formula, symmetry, theory, result
ordered AuAlSe1.5S0.5, "C2, monoclinic", r2SCAN, hole effective mass mh* at 2° from [100] 0.70 mₑ; mh* (2° from c*) 3.0 mₑ; hole effective mass along the b axis 3.4 mₑ
Tl3Ac3US8, R-3m, r2SCAN+rVV10, mh* (ab plane) 2.1 mₑ; c-axis hole effective mass 8.0 mₑ
MnH2S2, "C2/m, monoclinic", r2SCAN+rVV10, a-axis hole effective mass 0.30 mₑ; hole effective mass along the b axis 0.58 mₑ
orthorhombic KCN, "Pmmn, orthorhombic", r2SCAN, c-axis hole effective mass 2.7 mₑ; hole effective mass along the b axis 4.6 mₑ; a-axis hole effective mass 5.9 mₑ
Ba2Cu3F12, "P-1, triclinic", r2SCAN, hole effective mass along [11−1] 0.83 mₑ
Cs2Ga2O(BO3)2, P21/c, r2SCAN, hole effective mass along the b axis 8.1 mₑ; hole effective mass mh* at 3° from [100] 14 mₑ
ScSbO4, "Cmmm, orthorhombic", r2SCAN, a-axis hole effective mass 1.6 mₑ; hole effective mass along the b axis 1.8 mₑ; c-axis hole effective mass 2.1 mₑ
Na3Mn2SbS6, "C2/m, monoclinic", r2SCAN, hole effective mass along [101] 1.2 mₑ; hole effective mass along the b axis 1.2 mₑ; effective mass of holes at an angle of 3° to [10−1] 6.9 mₑ
GeO2, I41/amd, r2SCAN, mh* (ab plane) 2.2 mₑ; c-axis hole effective mass 6.7 mₑ
CaGeTe2, "R-3m, rhombohedral", r2SCAN+rVV10, mh* (ab plane) 0.74 mₑ; c-axis hole effective mass 1.1 mₑ
KNaMoO4, "P21/m, monoclinic", r2SCAN, hole effective mass along the b axis 2.4 mₑ
Ba2Sr2Bi2Se, I4/mmm, r2SCAN+rVV10, mh* (ab plane) 1.5 mₑ; c-axis hole effective mass 0.23 mₑ
Ba5Sb4, Cmce, r2SCAN+rVV10, c-axis hole effective mass 0.38 mₑ; hole effective mass along the b axis 0.61 mₑ; a-axis hole effective mass 3.7 mₑ
Y2CoRhO6, "P21/c, monoclinic", r2SCAN+U, mh* (13° from c*) 2.9 mₑ; hole effective mass along the b axis 3.8 mₑ; hole effective mass mh* at 13° from [100] 4.8 mₑ
C6H8ClN3O2, "P21/c, monoclinic", r2SCAN+rVV10, c-axis hole effective mass 3.3 mₑ; hole effective mass along the b axis 5.9 mₑ; mh* normal to the bc plane 38 mₑ
CoGaRhO4, P4122, r2SCAN+U, mh* (ab plane) 6.4 mₑ; c-axis hole effective mass 4.0 mₑ
AuInO2, P63/mmc, r2SCAN, mh* (ab plane) 0.56 mₑ; c-axis hole effective mass 4.1 mₑ
KSiF5, "Imm2, orthorhombic", r2SCAN, a-axis hole effective mass 9.1 mₑ; hole effective mass along the b axis 21 mₑ
(C8H12N2)(C2H2O4), P-1, r2SCAN+rVV10, effective mass of holes at an angle of 8° to [01−1] 1.8 mₑ; hole effective mass mh* at 23° from [100] 16 mₑ; effective mass of holes at an angle of 12° to [1−1−1] 33 mₑ
Cs2CoI5, "I4mm, tetragonal", r2SCAN+U+rVV10, mh* (ab plane) 0.58 mₑ; c-axis hole effective mass 1.0 mₑ
TaN, "I41md, tetragonal", r2SCAN, mh* (ab plane) 0.18 mₑ; c-axis hole effective mass 0.34 mₑ
Cs2Cu3TiF12, "P21/c, monoclinic", r2SCAN, a-axis hole effective mass 3.8 mₑ
NaBa4Pu3O12, C2/m, r2SCAN, hole effective mass along the b axis 3.6 mₑ; mh* (⊥ ab plane) 4.7 mₑ
NiInIO6, "P42nm, tetragonal", r2SCAN, mh* (ab plane) 25 mₑ; c-axis hole effective mass 13 mₑ